First-principles data

formula, space group, case, theory, E_f [eV per atom], experiment
lithium palladium gallium oxide (LiPd₂GaO₆), "C2/c, #15", -, DFT-r2SCAN, -1.14, -
B₂CsF₇, "P1̄, #2", -, DFT-PBEsol, -2.98, -
zirconium manganese antimonide (ZrMnSb), "F4̄3m, #216", -, DFT-PBE, -0.21, -
cesium europium aluminum telluride (Cs₄EuAl₂Te₆), "C2/m, #12", -, DFT-PBE, -0.99, -
B₃Fe₂H₂O₈, "Cm, #8", -, r2SCAN+U, -2.00, -
NaMnCrF6, P321, -, r2SCAN+U, -3.04, -
barium rhodate (BaRhO₃), "Cmcm, #63", -, DFT-r2SCAN, -1.75, -
calcium manganese oxide (CaMn₃O₆), "R3̄, #148", -, DFT-r2SCAN, -2.31, -
uranium copper germanide (UCu₂Ge₂), "I4/mmm, #139", -, DFT-PBE, -0.19, -
BrTe₂Tl₅, "I4/mcm, #140", -, DFT-PBE, -0.44, "formation enthalpy -344.5 kJ/mol (298 K, EMF)"
strontium difluoride (SrF₂), "P6̄2m, #189", -, r2SCAN0, -4.28, "SrF2 (Fm-3m): formation enthalpy -1218 kJ/mol, or -4.208 eV/atom (298 K)"
TlBa2NbO6, Fm-3m, -, DFT-PBE, -2.33, -
Sr2ZrGeO6, I4/m, -, DFT-r2SCAN, -3.05, -
thallium monochloride (TlCl), "Pnma, #62", -, r2SCAN+rVV10, -1.20, "TlCl (CsCl type, Pm-3m): formation enthalpy -204 kJ/mol"
GeO₆Tc₂, "P3̄1m, #162", -, DFT-r2SCAN, -1.66, -
intermetallic NaSr₂InSn₂, "Pmc2₁, #26", no spin, DFT-PBE, -0.51, -
tantalum tungsten osmium sulfide (Ta₉W₄Os₃S₂), "P4mm, #99", -, r2SCAN+rVV10, -0.40, -
potassium samarium fluoride (KSmF₄), "Pnma, #62", -, r2SCAN0, -4.13, -
Br₅Cs₂NbO, "Cmcm, #63", -, DFT-r2SCAN, -1.79, -
radium strontium tungsten oxide (RaSr₂WO₆), "R3m, #160", -, DFT-r2SCAN, -2.90, -
lithium scandium phosphide (Li₃Sc₂P₃), "R3̄m, #166", -, DFT-r2SCAN, -1.21, -
cesium molybdenum oxide (Cs₆Mo₂O₉), "Fm3̄m, #225", no spin, DFT-PBE, -1.94, -
SbAsCl5F3, P-1, -, r2SCAN+D4, -1.42, -
BaPbF6, R-3m, -, r2SCAN+rVV10, -2.99, -